Cu$_2$Ga$_3$ (space group C2/c) by r2SCAN meta-GGA -> per-atom electron population of the occupied Cu(3d) states 9.7, centre of gravity of the occupied Cu 3d states with respect to the Fermi energy -4.03 eV, per-atom electron population of the occupied Ga(4s) states 1.2, centre of gravity of the occupied Ga 4s states with respect to the Fermi energy -6.84 eV, per-atom electron population of the occupied Ga(4p) states 2.3, centre of gravity of the occupied Ga 4p states with respect to the Fermi energy -4.27 eV
AuKSe$_2$Zn (space group Cmme) by r2SCAN+rVV10 -> per-atom electron population of the occupied Se(4p) states 5.0, DOS-weighted average of E − E$_{VBM}$ over occupied Se 4p states -3.04 eV
C$_{18}$H$_{26}$CuN$_4$O$_4$S$_2$ (space group P$\bar{1}$) by r2SCAN+rVV10 -> per-atom electron population of the occupied C(2p) states 2.9, DOS-weighted average of E − E$_{VBM}$ over occupied C 2p states -5.72 eV, per-atom electron population of the occupied O(2p) states 4.9, DOS-weighted average of E − E$_{VBM}$ over occupied O 2p states -4.07 eV, per-atom electron population of the occupied S(3p) states 1.5, DOS-weighted average of E − E$_{VBM}$ over occupied S 3p states -7.66 eV
FePt5Sb (space group P4/mmm) by r2SCAN meta-GGA -> per-atom electron population of the occupied Fe(3d) states 6.3, centre of gravity of the occupied Fe 3d states with respect to the Fermi energy -4.34 eV, per-atom electron population of the occupied Pt(5d) states 9.0, centre of gravity of the occupied Pt 5d states with respect to the Fermi energy -3.62 eV, per-atom electron population of the occupied Sb(5s) states 1.6, centre of gravity of the occupied Sb 5s states with respect to the Fermi energy -10.71 eV
CuRbSe$_3$U (space group Cmcm) by r2SCAN+rVV10 -> per-atom electron population of the occupied Rb(4p) states 6.0, DOS-weighted average of E − E$_{VBM}$ over occupied Rb 4p states -11.23 eV, per-atom electron population of the occupied Cu(3d) states 9.7, DOS-weighted average of E − E$_{VBM}$ over occupied Cu 3d states -2.32 eV, per-atom electron population of the occupied U(6d) states 2.5, per-atom electron population of the occupied U(5f) states 2.9
CaGaIrLa (space group Amm2) by r2SCAN meta-GGA -> per-atom electron population of the occupied Ga(4s) states 1.4, centre of gravity of the occupied Ga 4s states with respect to the Fermi energy -6.42 eV, per-atom electron population of the occupied Ga(4p) states 2.5, centre of gravity of the occupied Ga 4p states with respect to the Fermi energy -2.19 eV
SmCo2In (space group Pmma, No. 51) by r2SCAN meta-GGA -> per-atom electron population of the occupied In(5p) states 2.3, centre of gravity of the occupied In 5p states with respect to the Fermi energy -2.53 eV
Br$_4$CsGaZn (space group P2$_1$/m) by r2SCAN+rVV10 -> per-atom electron population of the occupied Cs(5p) states 6.0, DOS-weighted average of E − E$_{VBM}$ over occupied Cs 5p states -7.52 eV, per-atom electron population of the occupied Zn(3d) states 10, DOS-weighted average of E − E$_{VBM}$ over occupied Zn 3d states -6.25 eV, per-atom electron population of the occupied Ga(4s) states 1.9, DOS-weighted average of E − E$_{VBM}$ over occupied Ga 4s states -2.95 eV
Sc4TeSe (space group P21/m) by r2SCAN meta-GGA -> per-atom electron population of the occupied Se(4p) states 4.6, centre of gravity of the occupied Se 4p states with respect to the Fermi energy -5.27 eV
Ga$_3$Y$_2$Zn (space group Pmm2) by r2SCAN meta-GGA -> per-atom electron population of the occupied Y(4d) states 2.2, centre of gravity of the occupied Y 4d states with respect to the Fermi energy -2.12 eV, per-atom electron population of the occupied Zn(3d) states 9.9, centre of gravity of the occupied Zn 3d states with respect to the Fermi energy -7.53 eV, per-atom electron population of the occupied Ga(4s) states 1.1, centre of gravity of the occupied Ga 4s states with respect to the Fermi energy -6.99 eV
LaSc2Ir2 (space group I4/mmm) by r2SCAN meta-GGA -> per-atom electron population of the occupied Ir(5d) states 8.1, centre of gravity of the occupied Ir 5d states with respect to the Fermi energy -2.69 eV
Ag$_2$GeTe$_3$ (space group Cmc2$_1$) by r2SCAN+rVV10 -> per-atom electron population of the occupied Ag(4d) states 9.9, DOS-weighted average of E − E$_{VBM}$ over occupied Ag 4d states -4.09 eV, per-atom electron population of the occupied Ge(4s) states 1.4, DOS-weighted average of E − E$_{VBM}$ over occupied Ge 4s states -9.70 eV, per-atom electron population of the occupied Ge(4p) states 2.4, per-atom electron population of the occupied Te(5s) states 1.8
AsMg$_2$Pd$_8$ (space group Immm) by r2SCAN meta-GGA -> per-atom electron population of the occupied Pd(4d) states 9.4, centre of gravity of the occupied Pd 4d states with respect to the Fermi energy -2.66 eV, per-atom electron population of the occupied As(4s) states 1.6, centre of gravity of the occupied As 4s states with respect to the Fermi energy -12.10 eV, per-atom electron population of the occupied As(4p) states 3.3, centre of gravity of the occupied As 4p states with respect to the Fermi energy -4.88 eV
PdVTe2 (space group Pmna) by r2SCAN+rVV10 -> per-atom electron population of the occupied Te(5p) states 4.3, centre of gravity of the occupied Te 5p states with respect to the Fermi energy -3.25 eV
cubic Rb3Bi (space group Fm-3m) by r2SCAN+rVV10 -> per-atom electron population of the occupied Rb(4p) states 6.0, DOS-weighted average of E − E$_{VBM}$ over occupied Rb 4p states -12.43 eV, per-atom electron population of the occupied Bi(6s) states 1.8, DOS-weighted average of E − E$_{VBM}$ over occupied Bi 6s states -8.92 eV, per-atom electron population of the occupied Bi(6p) states 4.7, DOS-weighted average of E − E$_{VBM}$ over occupied Bi 6p states -0.36 eV
C$_{27}$H$_{41}$NO$_8$S (space group P1) by r2SCAN+rVV10 -> per-atom electron population of the occupied N(2p) states 4.0, DOS-weighted average of E − E$_{VBM}$ over occupied N 2p states -4.78 eV, per-atom electron population of the occupied S(3p) states 2.7, DOS-weighted average of E − E$_{VBM}$ over occupied S 3p states -4.75 eV
O$_4$Os (space group C2/c) by r2SCAN+rVV10 -> per-atom electron population of the occupied Os(5d) states 4.6, DOS-weighted average of E − E$_{VBM}$ over occupied Os 5d states -4.78 eV, per-atom electron population of the occupied O(2p) states 4.5, DOS-weighted average of E − E$_{VBM}$ over occupied O 2p states -1.84 eV
Au$_2$Ba$_8$PdPt (space group P2/m) by r2SCAN meta-GGA -> per-atom electron population of the occupied Au(5d) states 9.8, centre of gravity of the occupied Au 5d states with respect to the Fermi energy -4.88 eV
C$_{16}$H$_{12}$N$_8$PdPtS$_4$ (space group C2/m) by r2SCAN+rVV10 -> per-atom electron population of the occupied Pd(4d) states 8.9, DOS-weighted average of E − E$_{VBM}$ over occupied Pd 4d states -3.14 eV, per-atom electron population of the occupied Pt(5d) states 8.5, DOS-weighted average of E − E$_{VBM}$ over occupied Pt 5d states -5.05 eV, per-atom electron population of the occupied C(2p) states 2.6, DOS-weighted average of E − E$_{VBM}$ over occupied C 2p states -6.78 eV
CuSe (space group Cmcm) by r2SCAN+rVV10 -> per-atom electron population of the occupied Cu(3d) states 9.7, centre of gravity of the occupied Cu 3d states with respect to the Fermi energy -2.45 eV, per-atom electron population of the occupied Se(4p) states 4.6, centre of gravity of the occupied Se 4p states with respect to the Fermi energy -3.70 eV
O$_3$SbSr (space group P2$_1$/c) by r2SCAN meta-GGA -> per-atom electron population of the occupied Sb(5s) states 1.2, DOS-weighted average of E − E$_{VBM}$ over occupied Sb 5s states -7.53 eV, per-atom electron population of the occupied Sb(5p) states 1.2, DOS-weighted average of E − E$_{VBM}$ over occupied Sb 5p states -5.79 eV, per-atom electron population of the occupied O(2p) states 5.2, DOS-weighted average of E − E$_{VBM}$ over occupied O 2p states -3.77 eV
Fe$_4$NiPd$_3$ (space group C2/m) by r2SCAN meta-GGA -> per-atom electron population of the occupied Fe(3d) states 6.6, centre of gravity of the occupied Fe 3d states with respect to the Fermi energy -3.15 eV, per-atom electron population of the occupied Ni(3d) states 8.8, centre of gravity of the occupied Ni 3d states with respect to the Fermi energy -2.04 eV, per-atom electron population of the occupied Pd(4d) states 9.3, centre of gravity of the occupied Pd 4d states with respect to the Fermi energy -3.55 eV
BiInS$_5$Sr$_2$ (space group Cmc2$_1$) by r2SCAN+rVV10 -> per-atom electron population of the occupied Bi(6s) states 2.0, DOS-weighted average of E − E$_{VBM}$ over occupied Bi 6s states -9.75 eV, per-atom electron population of the occupied Bi(6p) states 2.2, per-atom electron population of the occupied In(5s) states 1.0, DOS-weighted average of E − E$_{VBM}$ over occupied In 5s states -6.54 eV, per-atom electron population of the occupied In(5p) states 1.6
Cd(OH)F (space group P212121) by r2SCAN meta-GGA -> per-atom electron population of the occupied F(2p) states 5.8, DOS-weighted average of E − E$_{VBM}$ over occupied F 2p states -2.98 eV